DFT results

Q: What does PET-OMat-S (machine-learned potential) give for ScTa6Nb2 (space group P-3m1, trigonal) (+2% [11-20] uniaxial strain)?
A: The volume is 18.8 Å³/atom.

Q: What does DFT-PBEsol give for Sc2O3 (space group C2/m)?
A: The calculated smallest direct gap is 3.901 eV.
When Sc2O3 (cubic, Ia-3) is measured, the band gap is 6.0 eV.

Task: estimate the r2SCAN+rVV10 result for HgSnSeTe (space group P63mc, hexagonal) (at 4.5 gigapascals).
Answer: change in volume -12.99 %

Task: estimate the PET-OMat-S+D3(BJ) (machine-learned potential) result for YAuOS (space group Cmme, orthorhombic) (+2% (001) biaxial strain).
Answer: volume 17.5 Å³/atom

Task: estimate the MS2 result for Zr4B3C (space group Pm-3m, cubic).
Answer: density of states within about 0.2 eV of the Fermi level 0.490 states/eV per atom

Q: What does DFT-HSE06 give for Ni12AlP3 (space group P4/mmm, tetragonal) (at 3 gigapascals)?
A: The density of states within about 0.4 eV of the Fermi level is 0.391 states/eV per atom.

Task: estimate the DFT-PBEsol result for HgPbSTe (space group R3m, rhombohedral).
Answer: volume 33.6 Å³/atom

Q: What does DFT-r2SCAN give for ScHfP2 (space group R-3m, rhombohedral)?
A: The elastic Debye temperature is 447.5 K.

Q: What does EAM (force field) give for Ti3Ni4 (space group I4/mmm) (remark: doubtful: it relaxed to a cell whose proportions differ from the given one's by over 8%)?
A: The elastic constant C44 is 83.32 GPa and the Poisson's ratio (Hill average) is 0.353.

Q: What does DFT-PBEsol give for GaAl3P3As (space group Pm)?
A: The formation energy is -0.49 eV/atom.

Q: What does DFT-HSE06 give for Cd4HgZnTe6 (space group P3m1) (+2% uniaxial strain along [0001])?
A: The calculated smallest direct gap is 0.993 eV, the energy relative to the unstrained cell is 2.460 meV/atom and the uniaxial stress, positive in tension is 1.209 GPa.

Task: estimate the SCAN result for Ir3Au (space group R-3m, rhombohedral) (remark: doubtful: it includes the strain energy of another functional's geometry).
Answer: formation energy 0.23 eV/atom

Q: What does DSH give for AsCl3 (space group R-3, rhombohedral) (at 2 gigapascals)?
A: The calculated smallest direct gap is 5.986 eV.

Task: estimate the DFT-HSE06 result for Pt5Ni2 (space group I4/mmm, tetragonal) (+1% [110] uniaxial strain).
Answer: calculated band gap 0.00 eV

Task: estimate the DFT-r2SCAN result for Ni4Ag5 (space group I4/mmm) (on the lattice of Ni4Cu5).
Answer: bulk modulus 470 GPa

Task: estimate the SevenNet-l3i5 (machine-learned potential) result for LiBi (space group P63/mmc, hexagonal).
Answer: energy relative to the P4/mmm structure 190.2 meV/atom

Q: What does HSE06+D3 give for ZrSn2S2Se4 (space group Cm, monoclinic)?
A: The volume is 25.7 Å³/atom.

Task: estimate the PET-OMat-S (machine-learned potential) result for TaTiCo6 (space group Pmm2, orthorhombic).
Answer: volume 11.9 Å³/atom

Task: estimate the DFT-PBEsol result for RbLuO2 (space group R-3m, rhombohedral) (lattice parameters set to RbScO2 values) (remark: without LO-TO splitting).
Answer: highest zone-center phonon 544 cm-1

Task: estimate the r2SCAN+SOC result for MnIrO4 (space group P2/m) (-2% biaxial strain in the (100) plane) (remark: doubtful).
Answer: density of states within about 0.2 eV of the Fermi level 0.291 states/eV per atom, largest spin moment on one atom 2.942 μB and largest orbital moment on one atom, in size 0.272 μB

Task: estimate the HISS result for C2N2S2Se (space group Pnma, orthorhombic) (+3.6% (001) biaxial strain).
Answer: calculated smallest direct gap 3.895 eV and hole mass (harmonic mean over directions) 2.312 m_e

Q: What does AM05 give for Mg2HfAsO6 (space group R3, rhombohedral) (remark: doubtful: the average over energy may be far from the value at the Fermi level itself, and can even change the other way)?
A: The density of states within about 0.2 eV of the Fermi level is 0.359 states/eV per atom.

Q: What does DFT-r2SCAN give for chalcopyrite ZnGeP2 (-1% (110) biaxial strain)?
A: The hole mass (harmonic mean over directions) is 0.228 m_e, the energy relative to the unstrained cell is 2.466 meV/atom and the mean in-plane stress, positive in tension is -1.945 GPa.
Measurements on unstrained ZnGeP2 (chalcopyrite, I-42d) find a hole mass of 0.5 m_e.

Task: estimate the DFT-HSE06 result for TaFeCo4 (space group F-43m) (on the lattice of HfFeCo4).
Answer: magnetic moment 1.56 μB/atom

Q: What does DFT (LDA) give for PdCo3Au3In5 (space group P3m1, trigonal)?
A: The volume is 18.1 Å³/atom.

Task: estimate the r2SCAN+rVV10 result for CH3BCl5NSi (space group P21/m, monoclinic) (remark: doubtful).
Answer: electron effective mass 2.74 m_e

Q: What does DFT-PBEsol give for LaCdPS (space group R-3m, rhombohedral)?
A: The volume is 24.0 Å³/atom.

Q: What does DFT-HSE06 give for BaRh2Sn (space group P63/mmc) (-2% biaxial strain in the (10-10) plane)?
A: The volume is 23.8 Å³/atom.

Q: What does DFT-HSE06 give for TaCu3 (space group P63/mmc)?
A: The volume is 13.5 Å³/atom.

Q: What does HSE06+D3 give for HfSn2Se6 (space group R-3, rhombohedral) (+2% (0001) biaxial strain)?
A: The calculated band gap is 0.76 eV.

Task: estimate the HSE06@PBE result for TlPbI3 (space group Cmcm, orthorhombic) (+3.6% (001) biaxial strain).
Answer: calculated smallest direct gap 2.712 eV
When unstrained TlPbI3 (Cmcm) is measured, the band gap is 2.3 eV.

Q: What does DFT-PBEsol give for Co7Ag (space group Fmm2, orthorhombic)?
A: The lattice constant a is 5.014 Å, the lattice constant b is 8.120 Å, the lattice constant c is 8.744 Å, the density is 9.709 g/cm³, the mean distance to the nearest neighbour is 2.445 Å and the shortest distance from Ag to its first shell of neighbours is 2.502 Å.